Simulation summary

Within vdW-DF2, InCl3 adsorbed on Ru(0001), with a full layer of H in fcc hollows (coverage 0.99 per nm², intact) is found to have a min. d(In–Ru), adsorbate In to surface Ru of 3.14 Å.
Within r2SCAN+rVV10, ZnEt2 adsorbed on Si0.5Ge0.5(100)-(2×1), with one H on each dimer atom (coverage 0.82 per nm², intact) (remark: one random arrangement of the alloy; at best metastable, as a reacted form is lower in r2SCAN+rVV10) is found to have a distortion energy of the surface on adsorption of 0.01 eV, an adsorbate distortion energy of 0.01 eV, an interaction energy between the distorted adsorbate and distorted surface of -0.57 eV and a nonlocal correlation contribution to the adsorption energy (dispersion) of -0.36 eV.
Within r2SCAN, the complex formed by interstitial hydrogen and a selenium monovacancy in 2H-Se2W (2H polytype, at the measured lattice, charge +1, C3v symmetry, local vibrational mode: the highest of 2) is found to have a harmonic vibrational wavenumber of 1044 cm⁻¹ and a wavenumber ν̃ in the harmonic approximation for ²H on the defect's H site of 740 cm⁻¹.
Within PBE0-D3(BJ)//ωB97X-D3(BJ), the polar dissociation of an isolated HfCl3I molecule to HfCl3⁺ and I⁻ by electron impact (remark: not checked against measurements) is found to have a thermochemical onset at 0 K of 8.48 eV.